First-principles data

When a S_{Ge} center in diamond-cubic germanium (Fd3̄m) is calculated with r²SCAN with HSE06 band edges (remark: an unsure finite-size correction; this method missed its lab check on levels), the ZPL position for hole capture by a center of charge 0 is 0.45 eV, the E_rel (h⁺ capture at q = 0) is 0.12 eV, the mean energy of the phonons coupled to hole capture by a centre of charge 0 is 23 meV, the lower limit on the Huang–Rhys factor for hole capture by a center of charge 0 is 5.1, the ΔEb (classical, nonradiative hole capture, q = 0) is 0.24 eV and the full width at half maximum of the emission band at 300 K for hole capture at charge 0 is 0.19 eV.

We ran r²SCAN with HSE06 band edges on a Pt_{Zr} center in orthorhombic ZrO₂ (zirconia) (Pca2₁) (remark: a charge may not be stable) and found that its ZPL position for hole capture by a center of charge -1 is 2.85 eV, its E_rel (h⁺ capture at q = -1) is 1.35 eV, its mean energy of the phonons coupled to hole capture by a centre of charge -1 is 43 meV, its lower limit on the Huang–Rhys factor for hole capture by a center of charge -1 is 31.1, its ΔEb (classical, nonradiative hole capture, q = -1) is 0.42 eV and its full width at half maximum of the emission band at 300 K for hole capture at charge -1 is 0.69 eV.